First-principles data

Pt3Pd3Ta4 (space group Cmmm) by MACE-MPA-0 (machine-learned potential) -> GH 68.43 GPa, VRH-averaged elastic modulus E 185.3 GPa, maximum zone-centre phonon frequency ω_max of the modelled cell 173.4 1/cm, ΔE_mix vs. I4/mmm Ta2Pd3 and I4/mmm Ta2Pt3 -13.28 meV per atom, VRH Poisson's ratio 0.354, longitudinal acoustic velocity (polycrystalline average) 4.274 km s⁻¹